DFT results

Formula	Symmetry	System	Theory	Result
AgMo	Cmmm, orthorhombic	-	PBEsol	longest center-to-vertex distance in the Ag coordination polyhedron 2.928 Å
AgCuAs2S2	Pmn21	-1% uniaxial strain along [100]	PBEsol	longest center-to-vertex distance in the Ag coordination polyhedron 2.521 Å; average transverse strain 0.311 %
Sn$_4$CuAg$_{11}$	Fmm2, orthorhombic	under biaxial strain of +3% in the (010) plane	r2SCAN	longest center-to-vertex distance in the Ag coordination polyhedron 3.182 Å; ε$_⊥$ (normal to the (010) plane) -2.733 %
Sn$_2$Cu$_5$Ag	Pm, monoclinic	uniaxially strained by +0.75% along [100]	LDA	longest center-to-vertex distance in the Ag coordination polyhedron 2.949 Å; average transverse strain -0.284 %
AgYSTe	Pmm2, orthorhombic	-	r2SCAN	longest center-to-vertex distance in the Ag coordination polyhedron 2.898 Å
BiAg$_4$	Ccce, orthorhombic	-	r2SCAN	longest center-to-vertex distance in the Ag coordination polyhedron 2.964 Å
Ag$_2$H$_2$PCl	Amm2, orthorhombic	under 6 GPa pressure	PBE+D3(BJ)	longest center-to-vertex distance in the Ag coordination polyhedron 2.812 Å; change in cell volume -14.24 %
AlAgTe$_2$	Amm2, orthorhombic	under 1 GPa pressure	PBE+D3(BJ)	longest center-to-vertex distance in the Ag coordination polyhedron 2.923 Å; change in cell volume -2.744 %